Q: What does r²SCAN give for the gold chromium oxide AuCrO2 [No. 166] (remark: not the ground state)?
A: The volume is 12.1 Å³ per atom.

Q: What does r²SCAN0 give for the lead zirconium titanium oxide Pb2ZrTiO6 [No. 107] (remark: doubtful: it includes the strain energy of another functional's geometry)?
A: The energy relative to the Pmm2 order is 6.392 meV/atom.